formula & system & theory & remark & result \\
\hline
a-In$_{2}$O$_{3}$:H_i & model 7 (180 atoms/cell), Fermi level at E$_{C}$, reservoir ½H$_{2}$ & HSE06 (relaxed in HSE06) & a learned potential made the glass; the activation energy is too high, to judge by measurements & lowest formation energy plus long-range migration barrier (charge +1) -0.28 eV \\
amorphous LaAlO3 & one H2O molecule, at one cell's bottleneck, centred 1.14 Å from the nearest atom of the undisturbed glass, closest contact H to O 1.40 Å, at the transition state & r²SCAN+rVV10 & a learned potential made the glass; bonds of the glass change; for the intact gas, which may also react with the glass; the gas reacts beyond the saddle; one of the path's saddles is unconfirmed, so the barrier may be too low; a lower path may be missing & harmonic wavenumber of the guest with the glass held still (7th highest mode) 550 cm-1; harmonic wavenumber of the guest with the glass held still (8th highest mode) 340 cm-1 \\